Formula	Space group	Theory	Result
H4IP	P4/nmm, tetragonal	r²SCAN+rVV10	electron mass m* in the basal (ab) plane 0.47 m₀; electron mass parallel to the c-axis 0.72 m₀
HoIrSn intermetallic	P-62m, hexagonal	r²SCAN	real dielectric function ε1(633 nm) 6.6; imaginary part of the relative permittivity at 633 nm 13